HSE06 predicts that the vanadium tungsten boride VWB4 (Pmmm) (remark: doubtful: it includes the strain energy of another functional's geometry) has an energy relative to the composition-weighted average of VB2 and WB2 in their P6/mmm forms of -2.763 meV atom⁻¹.
r²SCAN+SOC gives the Cs_{Ba} defect in cubic BaMoO3 (1/8 substitution) an average DOS within approximately ±0.4 eV of the Fermi level of 0.374 states/eV per atom.
mBEEF predicts that a thin film exposing the (010) face of Ti-Ni-Cu compound TiNiCu2 (film thickness ~8 Å, plane indexed on the ordered lattice) has an E_vac − E_F of 4.13 eV.
r²SCAN predicts that the Mo_{Mn} defect in manganese nickel silicide Mn2Ni5Si (Pbam) (1/8 substitution) has an energy of substitution of 1.45 eV.
PBEsol gives the Vac_{Cr}^0 defect in chromium arsenide CrAs2 (Pnn2) (36-atom host supercell) (remark: doubtful: the moment doesn't fit the electron count, so bands are partly filled on this k-mesh) a net μ_spin per cell of 2.532 Bohr magnetons and a highest spin magnetic moment among all atomic sites of 2.371 Bohr magnetons.
In the lab, MgO (Fm-3m) shows a surface energy of 1.2 J/m² (experimental). MACE-MPA-0 (machine-learned potential) predicts that a (11-20)-oriented surface of magnesium oxide MgO (P6_3mc) (slab thickness = 8.1 Å) has a surface energy γ of 1.37 J/m2.
PBEsol predicts that the Vac_{Hf}^0 defect (site 3 of 3) in Hf-Ta-Ru compound Hf5TaRu6 (Immm) (24-atom host supercell) has an average DOS within approximately ±0.4 eV of the Fermi level of 0.286 states/eV per atom.
PBEsol gives a (11-20)-oriented surface of francium osmium fluoride FrOsF6 (R-3) (slab thickness = 8.1 Å) a surface energy γ of 0.07 J/m2.
LDA predicts that a (001)-oriented surface of Hf-Ti-Ni compound Hf2TiNi2 (Immm) (slab thickness = 4.2 Å) has an average DOS within approximately ±0.2 eV of the Fermi level of 1.484 states/eV per atom.
HSE06 predicts that the Y_{Bi} defect in Bi2O2Se (I4/mmm) (1/10 substitution) has a calculated largest energy gap near the Fermi level of 1.514 eV and a calculated electronic gap between occupied and empty levels of 1.514 eV.
PET-OMat-S (machine-learned potential) predicts that the rubidium zinc phosphide RbZnP (P6_3/mmc) has a lowest zone-center optical phonon frequency (negative if imaginary) of 48.96 cm-1.
r²SCAN+rVV10 gives the Vac_{Y}^0 defect in GeMnO5Y (P-1) (32-atom cell, μ_i = μ_i(pure element)) (remark: doubtful: it includes the strain energy of another functional's geometry) a ΔE_f of 10.17 eV.